According to hybrid DFT (HSE06), Cr2O11Ta2 (No. 166) has a calculated band gap of 3.18 eV. Measurements on Mg0.5Zn0.5O (alloy) find a band gap of 4.5 eV (film). At the DD-r2SCANH with spin-orbit coupling level, ordered Mg0.5Zn0.5O (No. 122) shows a calculated band gap of 5.23 eV. At the hybrid DFT (HSE06) level, NaO2Sm (No. 141) (remark: 4f levels left out) shows a calculated band gap of 5.24 eV. According to r2SCANh, ordered CuIn0.0625Ga0.9375TeS (No. 1) has a calculated band gap of 1.57 eV. According to hybrid DFT (HSE06), KC4O3N2H4Br (P21/c) has a calculated band gap of 4.46 eV. According to DFT (r2SCAN), Al24O48SSe3Sr16 (No. 216) has a calculated band gap of 3.55 eV. According to DD-r2SCANH, C4F12P2 (No. 2) has a calculated band gap of 7.44 eV. According to hybrid DFT (HSE06), Hf7O16Rh (No. 1) has a calculated band gap of 2.10 eV.